Formula  Symmetry  Method  Remark  ΔE<sub>f</sub> [eV per atom]
Co<sub>6</sub>WMo  Cmmm  DFT (r2SCAN)  doubtful  0.13